{"compound": "the reaction Ru(dmbd)* → Ru* + dmbd* on Ru(0001)", "system": "dmbd: 2,3-dimethylbutadiene", "method": "harmonic transition-state theory on optB88-vdW//rev-vdW-DF2", "remark": "the same calculation in rev-vdW-DF2 missed its lab check on barriers; DFT didn't follow the whole path", "log10(k1/s⁻¹), forward step, T = 200 °C": 3.3, "log10(k1/s⁻¹), forward step, T = 300 °C": 4.7, "log10(k1/s⁻¹), forward step, T = 400 °C": 5.7, "lg(k_rev/s⁻¹) at 300 °C, site-normalised, unit coverages": 6.0}
{"compound": "decomposition of surface-bound C₂H₂ to surface-bound CHC and hydrogen adatom on Cu(111)", "method": "harmonic transition-state theory on RPBE//rev-vdW-DF2", "log10(k1/s⁻¹), forward step, T = 200 °C": -3.3, "log10(k1/s⁻¹), forward step, T = 300 °C": -0.3, "log10(k1/s⁻¹), forward step, T = 400 °C": 1.8, "lg(k_rev/s⁻¹) at 300 °C, site-normalised, unit coverages": 4.4, "log10 of the reaction probability per gas-surface collision at 300 °C": -10.8}
{"compound": "dissociation of adsorbed SiICH₃ into adsorbed CH₃ and SiI on the Si-terminated (112) surface of tetragonal WSi₂", "method": "harmonic transition-state theory on optB88-vdW//rev-vdW-DF2", "remark": "the same calculation in rev-vdW-DF2 missed its lab check on barriers; the surface itself rearranges; a much lower path may exist", "log10(k1/s⁻¹), forward step, T = 200 °C": -1.5, "log10(k1/s⁻¹), forward step, T = 300 °C": 1.0, "log10(k1/s⁻¹), forward step, T = 400 °C": 2.7, "lg(k_rev/s⁻¹) at 300 °C, site-normalised, unit coverages": -0.7}
{"compound": "reaction Mo((CH3)3CN)2(N(CH3)2)2* + H* → Mo((CH3)3CN)2(N(CH3)2)* + HN(CH3)2* on Mo(321)", "method": "harmonic transition-state theory on r2SCAN+rVV10//rev-vdW-DF2", "remark": "the same calculation in rev-vdW-DF2 missed its lab check on barriers; only an estimate, as no saddle converged", "log10 of the forward rate constant in site⁻¹ s⁻¹ at 200 °C and unit coverages": -2.5, "log10 of the forward rate constant in site⁻¹ s⁻¹ at 300 °C and unit coverages": 0.0, "log10 of the forward rate constant in site⁻¹ s⁻¹ at 400 °C and unit coverages": 1.8, "lg(k_rev/s⁻¹) at 300 °C, site-normalised, unit coverages": -11.3}